Calculated properties

Within hybrid DFT (HSE06), the H_i–Ga_Al pair in theta-aluminum oxide in No. 12 (charge 0, spin 1/2, on the Al site with 4 O at a mean 1.77 Å, about C1 symmetry, nucleus: O with 2 Al at 1.75 to 1.82 Å and 1 Ga at 1.83 Å, 2.52 Å from the atom with the most spin) (remark: this charge is never the stable one) is found to have an atomic p spin population ρp (PAW sphere) of 0.037 electrons.